Simulation summary

| Crystal | Symmetry | System | Theory | Remark | Result |
|---|---|---|---|---|---|
| MgZn2O3 | - | (010)-cut slab, about 15 Å thick ({110} on the underlying cubic axes) | DFT-PBE | - | a 3.274 Å; lattice constant b 4.593 Å; nearest-neighbor distance averaged over all atoms 1.959 Å; vertical height h between the lowest and highest atoms 12.96 Å |
| Ga5N2P2As | R3m | - | DFT-PBE | - | heat of formation -0.16 eV per atom |
| MnSe | R-3m | - | DFT-PBEsol | - | largest atomic spin magnetic moment 3.974 μ_B |
| CdZn5S6 | P3m1 | neutral S vacancy (site 1 of 6), 36-atom cell, from the pure elements | DFT-PBE | - | formation enthalpy 3.51 eV |
| ordered Zr0.5Ti0.5O2 (001) surface | P2_1 | 15.4 Å film | RPBE | doubtful: it includes the strain energy of another functional's geometry | surface energy per unit area 2.01 J m⁻² |
| MoO3-II | P21/m | sheet, 2 layers | rev-vdW-DF2 | - | me* 0.61 mₑ |
| PdNb2S3Se3 | Cm | sheet, 1 layer | r²SCAN+D3(BJ) | - | calculated VBM–CBM gap 0.00 eV |
| LaYPd5Zn5 | P3m1 | substitutional Ga impurity at the Zn site (site 3 of 3), 1 in 15 | DFT-PBEsol | - | electronic density of states near the Fermi level (within about 0.4 eV) 0.430 states/eV per atom |
| CaSb2 | - | (010)-cut slab, about 9 Å thick | HSE06+D3(BJ) | - | calculated VBM–CBM gap 0.00 eV |
| ordered PbSe0.5S0.5 | P4/mmm | - | DFT-PBE | - | arithmetic mean of the Voigt and Reuss shear moduli 27.89 GPa; Young's modulus E in the Hill approximation 70.38 GPa; alloy formation enthalpy from the Fm-3m parent compounds PbSe and PbS 12.82 meV/atom; isotropic Poisson ratio (VRH) 0.262; longitudinal acoustic velocity (polycrystalline average) 3.370 km s⁻¹; transverse wave speed cT in a polycrystalline solid 1.915 km s⁻¹ |
| MgAl3B8 | Pmmm | neutral Al vacancy (site 2 of 2), 48-atom cell | DFT-PBEsol | - | mean outward relaxation of the nearest neighbours around the defect 0.009 Å; largest atomic shift in the host crystal 0.098 Å |
| beta-Si3N4 | P63/m | (0001) surface, 7.3 Å film | DFT-PBEsol | - | ionisation energy 5.82 eV |